DFT results

Cs2SeCl4Br2 (space group No. 139), (001) biaxial strain, ε = -3%; DFT-PBEsol; static dielectric constant ε0: 7.5